ScY3O6 [P-3m1]
functional: GGA-PBEsol
crystal density: 4.710 g/cm3
mean nearest-neighbour distance: 2.187 Å
unit-cell edge length a: 3.627 Å
c-axis length: 12.62 Å
average Y-site bond length (first coordination sphere): 2.211 Å

MgZnO2 [P3m1]
functional: GGA-PBE
crystal density: 4.114 g/cm3
mean nearest-neighbour distance: 1.996 Å
unit-cell edge length a: 3.300 Å
c-axis length: 5.208 Å
average distance from the O site to its 4 nearest neighbors: 1.999 Å

LiPtIn2 [Fm-3m]
functional: GGA-PBEsol
remark: doubtful
crystal density: 10.41 g/cm3

α-cesium lead chloride
functional: r2SCAN meta-GGA
crystal density: 4.049 g/cm3
mean nearest-neighbour distance: 3.074 Å
unit-cell edge length a: 5.678 Å
average distance from the Cl site to its 2 nearest neighbors: 2.839 Å
experimental value: density 4.168 g/cm³ (cubic perovskite, 323 K, X-ray density), a = 5.61 Å (cubic perovskite)

Ni2CoPtAl4 [P4/mmm]
functional: r2SCAN meta-GGA
crystal density: 8.104 g/cm3
mean nearest-neighbour distance: 2.496 Å
unit-cell edge length a: 2.857 Å
c-axis length: 12.03 Å
average distance from the Ni site to its 14 nearest neighbors: 2.663 Å

BiScSb2Te6 [R3m]
functional: r²SCAN+D3(BJ)
crystal density: 6.440 g/cm3
mean nearest-neighbour distance: 2.997 Å
unit-cell edge length a: 4.268 Å
c-axis length: 61.94 Å
average distance from the Sc site to its 6 nearest neighbors: 2.960 Å

Ga4NPAs2 [Fmm2]
functional: GGA-PBEsol
crystal density: 5.269 g/cm3
mean nearest-neighbour distance: 2.157 Å

cubic sodium molybdate, +0.5% uniaxial strain along [001]
functional: r2SCAN meta-GGA
crystal density: 3.660 g/cm3
mean nearest-neighbour distance: 1.947 Å
minimum first-shell coordination distance d_min of Na: 2.379 Å
largest Na–ligand distance in the first coordination shell: 2.396 Å
strain averaged over the two transverse directions: -0.114 %
experimental value: unstrained Na2MoO4 (Fd-3m): density 3.5 g/cm³